Simulation summary

## NiSiU (Pnma)
r²SCAN results
DOS at the Fermi level (SOC included): 0.71 per eV per atom

## AlCo$_3$Hf$_2$ (P6$_3$/mmc)
r²SCAN+SOC results
MAE/V: 0.21 MJ/m³
magnetic anisotropy ΔE: 0.11 meV per magnetic atom

## B$_2$BaO$_{13}$S$_3$ (Pnma), evaluated at temperature T = 300 K
r²SCAN results
median phonon lifetime (heat-carrying modes, κ$_{max}$ direction): 2.8 ps

## rhombohedral BaBiO$_3$, fluorine incorporated on the oxygen sublattice
r²SCAN with HSE06 band edges results
remark: further charges may be stable
(1-/1+) charge transition level above the VBM: 0.73 eV
(1-/1+) charge transition level below the CBM: 0.03 eV

## GeSb$_2$Te$_4$ (Pbam), hole-type charge carriers
r²SCAN+SOC results
remark: The undoped crystal's own electrons and holes change the coefficient by 10 μV/K or more up to 10¹⁸ per cm³ at 300 K, up to 10²⁰ at 600 K and up to 10²⁰ at 900 K, and the second set's often at heavier doping and lower temperature too. Those values, of which some even have their sign reversed, hang on the gap, and on giving electrons and holes the same relaxation time. r2SCAN usually makes a gap too narrow. HSE06 gives these bands a gap of 0.38 eV
absolute Seebeck coefficient S(T = 900 K) at doping level N = 1e+19 cm⁻³: 1 μV K⁻¹

## ScSbSe3 (R3m), F on Se's site, site 3a at 0 0 0.38
HSE results
(1-/1+) charge transition level above the VBM: 0.78 eV
(1-/1+) charge transition level below the CBM: 0.45 eV

## Sr6MgAu (Amm2)
r²SCAN results
(V$_{xx}$ − V$_{yy}$)/V$_{zz}$ at the Mg site: 0.20
V$_{zz}$ at the Au nucleus: 11.8 ×10²¹ V/m²
(V$_{xx}$ − V$_{yy}$)/V$_{zz}$ at the Au site: 0.00

## Ca$_2$O$_6$PtSn (P2$_1$/c), aluminum incorporated on the tin sublattice, at the chemical potential limit most favorable to the defect
r²SCAN with HSE06 band edges results
remark: further charges may be stable
midgap formation energy: 0.59 eV